DFT results

Task: estimate the DFT-LDA result for Zr₄SnC₂Se [P6̄m2] ((0001)-plane biaxial strain: -0.75%).
Answer: calculated band gap 0.00 eV

Q: What does WC give for Sr₂Pt₄AgSb₃ [P4̄m2] (remark: doubtful)?
A: The density of states within about 0.2 eV of the Fermi level is 0.387 states/eV per atom.

Task: estimate the r²SCAN result for MgLi₂SnS₄ [I4̄2m].
Answer: shear modulus (Hill average) 17.98 GPa, Young's modulus (Hill average) 47.15 GPa, elastic constant C11 58.49 GPa, elastic constant C12 41.20 GPa and elastic constant C13 32.08 GPa

Task: estimate the PET-OMat-S (machine-learned potential) result for CsMg3ZnSbAs2 [Pmm2].
Answer: bulk modulus 25 GPa